DFT results

Within r2SCAN meta-GGA, the (103) surface of PrPd2As2 (I4/mmm) is found to have a surface energy of 0.7 J/m2.
CdAg2GeTe4 (I-4, No. 82) was studied in r²SCAN+rVV10, where its net magnetic moment equals 0.0 μB/atom.
Within RPBE, TiNb2C2 (titanium niobium carbide) (Fddd, No. 70) (remark: −2.80 eV on another face) is found to have an adsorption energy of N by RPBE of -3.02 eV.
MgAg2GeO4 (Pc, No. 7) was studied in G0W0@r²SCAN (with r²SCAN's spin-orbit coupling added), where its theoretical least direct gap by G0W0 with spin-orbit coupling equals 2.61 eV and its theoretical excess of the least direct gap over the band gap by G0W0 with spin-orbit coupling equals 0.14 eV.
Within the study of doping limits (r²SCAN, against HSE06's band edges), vacancy-ordered double perovskite Cs2SnBr6 (Fm-3m) is found to have a n-type doping limit below the conduction-band bottom of -0.71 eV, a p-type doping limit above the valence-band top of 0.40 eV and a lower doping limit of -0.71 eV.
intermetallic Li5Ga4 (0001) (P-3m1, No. 164) was studied in RPBE, where its adsorption energy of H by RPBE equals 0.05 eV, its adsorption energy of OH by RPBE equals -1.47 eV and its adsorption energy of H less that of OH by RPBE equals 1.52 eV.
Within DFT (PBEsol), η2-AlCu is found to have a mean energy of a set of vacancies of 0.73 eV.
Y8MgNi3F32 (yttrium magnesium nickel fluoride) (C2/m, No. 12) was studied in r²SCAN+U (remark: the magnetic order is undecided), where its largest atomic moment equals 1.74 μB, its magnetisation equals 0.04 T and its lead of parallel spins over the best other order equals 0.0 meV per magnetic atom.
Within r²SCAN+D4, NbTeSe (P21/m, No. 11) is found to have a shear modulus of 23 GPa and a Young's modulus of 58 GPa.
Al3BC (P63/mmc, No. 194) was studied in r2SCAN meta-GGA, where its net magnetic moment equals 0.0 μB/atom.
Within vdW-DF-cx, PdS (palladium sulfide) (R-3m, No. 166) is found to have a density of 6.75 g/cm³, an energy above competing phases of 218 meV/atom and a states at Fermi level of 0.57 per eV per atom. In experiments on PdS (P42/m), the density is 6.7 g/cm³ (300 K).
The (110) surface of W2O5 (tungsten oxide) (Cmmm, No. 65) was studied in r2SCAN meta-GGA, where its surface energy equals 0.9 J/m2.
Mg3ZnTe4 (magnesium zinc telluride) (P-43m, No. 215) was studied in r2SCAN meta-GGA, where its net magnetic moment equals 0.0 μB/atom.
Fe5AlSi4 (iron aluminum silicide) (C2/m, No. 12) was studied in r2SCAN meta-GGA, where its volume equals 10 Å³/atom.
CaSc2O4 (calcium scandium oxide) (Pnma, No. 62) was studied in r²SCAN+rVV10, where its formation energy equals -3.8 eV/atom.
intermetallic LaNiIn4 (112) (Cmcm, No. 63) was studied in r2SCAN meta-GGA, where its adsorption energy of whole N2 in r2SCAN equals -0.85 eV.